Formula  Space group  System  Functional  Remark  Result
VW$_2$Si$_6$  I4/mmm  -  r2SCAN  -  bulk modulus 218 GPa
CaGa$_2$N$_2$  R$\bar{3}$m  -  HSE06  -  calculated band gap 2.35 eV
filled skutterudite EuFe$_4$P$_{12}$  -  -  r2SCAN, quasi-harmonic to first order  -  mean linear thermal expansion at 300 K by r2SCAN 7.4 10⁻⁶/K; mean linear thermal expansion from 300 to 1000 K by r2SCAN 8.4 10⁻⁶/K; mean Grüneisen parameter at 300 K by r2SCAN 1.34; thermal pressure coefficient at 300 K by r2SCAN 3.37 MPa/K
YOF  P2$_1$/m  temperature: 300  r2SCAN  -  lattice thermal conductivity along c at 300 K by the Boltzmann equation in r2SCAN 11.21 W/(m K)
Na2CuTiO4  C2/m  -  derived from displacements and Berry phases for the dielectric response (r2SCAN+U)  -  lowest polar vibration 22 cm⁻¹
CsSbO(OH)$_4$  P$\bar{1}$  -  r2SCAN, without spin-orbit coupling, over all directions  -  electron effective mass 0.51 m_e
Sr$_2$TiTaO$_6$  Fm$\bar{3}$m  -  r2SCAN+rVV10  -  spin polarisation of the current, negative for the minority spin 0.00 %; root-mean-square Fermi velocity 5.27 10⁵ m/s; lowest plasma frequency of any direction 3.58 eV; resistivity times mean free path 20.2 10⁻¹⁶ Ω m²; resistivity times mean free path, along the best axis 20.2 10⁻¹⁶ Ω m²; resistivity times mean free path, along the worst axis 20.2 10⁻¹⁶ Ω m²
BNH$_2$  Pmma  -  r2SCAN+rVV10  -  magnetic moment 0.00 μB/atom
Co$_2$Ga$_2$GeO$_8$  C2/m  temperature: 300  Boltzmann equation in the hybrid HSE06  -  mean lattice thermal conductivity in HSE06 at 300 K 28.8 W/(m K); lattice thermal conductivity in its worst direction at 300 K by the Boltzmann equation in HSE06 16.54 W/(m K); ratio of the best direction's lattice thermal conductivity to the worst's at 300 K by the Boltzmann equation in HSE06 2.90; mean width of the phonons, as a share of their frequency, at 300 K by the Boltzmann equation in HSE06 0.77 %; share of the lattice thermal conductivity that is tunnelling between modes at 300 K by the Boltzmann equation in HSE06 0.85 %
Ra3PbO  P63/mmc  temperature: 300, doping: 18  r2SCAN  -  complexity factor with 10¹⁸ electrons per cm³ at 300 K 1.8; ratio of the best axis's peak power factor with electrons at 300 K to the worst axis's at that doping 2.8; complexity factor with 10¹⁸ holes per cm³ at 300 K 1.7; ratio of the best axis's peak power factor with holes at 300 K to the worst axis's at that doping 3.7; two-signed Seebeck coefficient at 300 K -72 μV/K
Ca2PtAg  Fm-3m  spin-orbit: if heavy  the Boltzmann equation for a metal (r2SCAN, scaled by Ziman's formula, with PBEsol's spin-orbit correction)  -  phonon-limited resistivity at 77 K by Ziman's formula in r2SCAN, with any correction for spin-orbit coupling 3.71 μΩ cm
Nb$_5$C$_4$N  C2/m  -  r2SCAN  -  volume 11.2 Å³/atom
LiAuGe2Cl6  Pa-3  -  r2SCAN  -  shear modulus 9 GPa; Young's modulus 21 GPa
ordered Sn$_{0.5}$Ge$_{0.5}$Te  R3m  temperature: 300, bands: hse06, carriers: holes, doping: 19  AMSET without the carriers' screening of phonons (r2SCAN's bands fitted to HSE06's, with spin-orbit coupling)  -  share of polar phonons in the pure crystal's scattering of holes at 300 K 78 %; rate at which polar phonons scatter holes in the pure crystal at 300 K 18.5 per ps; conductivity with 10¹⁹ holes per cm³ at 300 K by AMSET 554 S/cm; Seebeck coefficient with 10¹⁹ holes per cm³ at 300 K by AMSET 173 μV/K
Li$_2$Ag$_4$Te$_3$  P$\bar{3}$m1  -  r2SCAN+D4  -  density 6.44 g/cm³
CdAs2  I4122  -  G₀W₀@r2SCAN (with r2SCAN's spin-orbit coupling added)  -  calculated least direct gap by G0W0 with spin-orbit coupling 1.54 eV; calculated excess of the least direct gap over the band gap by G0W0 with spin-orbit coupling 0.60 eV
MgSn2O5  P-1  -  HSE06  -  formation energy -1.94 eV/atom
Pd$_6$Te$_5$Se  P$\bar{6}$2m  -  r2SCAN  -  formation energy -0.34 eV/atom
PdVB5P6O26  P2  (001) surface  r2SCAN  may be polar  surface energy 0.82 J/m2
GdB$_2$  P6/mmm  -  r2SCAN, at 300 K with vibrations  -  volume at 300 K with vibrations by r2SCAN 12.59 Å³ per atom
BeMo3Se4  P1  -  r2SCAN  -  bulk modulus 62 GPa
ordered Ga$_2$SiAsTe$_{0.5}$Se$_{1.5}$  P3m1  -  HSE06  -  calculated least direct gap 1.51 eV
Al$_2$SnTe  I$\bar{4}$2d  -  HSE06  -  magnetic moment 0.00 μB/atom
LaBiOSe$_2$  R$\bar{3}$m  -  HSE06  -  calculated band gap 1.69 eV